Computed values

[GGA-PBEsol] CsCl, (001) film, about 14 Å thick: ionization potential = 5.8 eV